First-principles data

1. CdZnSiO4 (Pnma): r2SCAN total magnetic moment per atom 0.00 μB per atom
2. TiTcSi (Pnma, orthorhombic): r2SCAN total magnetic moment per atom 0.00 μB per atom
3. LiCo3Ga4 (Im-3m, cubic): r2SCAN+rVV10 (remark: the magnetic order is undecided) total magnetic moment per atom 0.00 μB per atom
4. Ti4VC2N3 (R-3m, rhombohedral): r2SCAN total magnetic moment per atom 0.00 μB per atom
5. Lu5Sb2Te2 (I4/mmm, tetragonal): r2SCAN+rVV10 total magnetic moment per atom 0.00 μB per atom
6. CsMn2NbWSi8O24 (P2): r2SCAN (remark: the magnetic order is undecided) total magnetic moment per atom 0.00 μB per atom
7. NiAs2O6 (P42/mnm): HSE06 total magnetic moment per atom 0.00 μB per atom
8. CaGe2S2 (P-3m1): r2SCAN total magnetic moment per atom 0.00 μB per atom
9. Bi8As16O35 (P1): r2SCAN+rVV10 total magnetic moment per atom 0.00 μB per atom
10. Fe5AlB4 (Pmmm, orthorhombic): r2SCAN total magnetic moment per atom 1.01 μB per atom
11. Ba2Ac2Si2O9 (P21/c): r2SCAN total magnetic moment per atom 0.00 μB per atom
12. Hf2Co3Ni (R-3m, rhombohedral): r2SCAN total magnetic moment per atom 0.54 μB per atom
13. Pd4Pt5Bi (I4/mmm): r2SCAN+rVV10 total magnetic moment per atom 0.00 μB per atom
14. SrIr2P2 (Pnma): r2SCAN+rVV10 total magnetic moment per atom 0.00 μB per atom
15. Sr3Pt2 (R-3): r2SCAN+rVV10 total magnetic moment per atom 0.00 μB per atom
16. ThHf2N4 (Pnma, orthorhombic): r2SCAN total magnetic moment per atom 0.00 μB per atom
17. cubic Laves phase HfCr2: r2SCAN total magnetic moment per atom 0.00 μB per atom
18. GaAlTe2 (I4/mcm): r2SCAN+rVV10 total magnetic moment per atom 0.00 μB per atom
19. Ti2Mo2N3 (Cmmm, orthorhombic): PBEsol total magnetic moment per atom 0.00 μB per atom
20. LiCu3Ti2O6 (C2/m, monoclinic): HSE06 total magnetic moment per atom 0.00 μB per atom
21. Zr3Ni6Al2 (R-3m): r2SCAN total magnetic moment per atom 0.00 μB per atom
22. HfMoO5 (Pnma): r2SCAN total magnetic moment per atom 0.00 μB per atom
23. Ti9Hg2C6F4 (P-31m, trigonal): PBEsol total magnetic moment per atom 0.00 μB per atom
24. sulvanite-type Cu3TaSe4: r2SCAN+rVV10 total magnetic moment per atom 0.00 μB per atom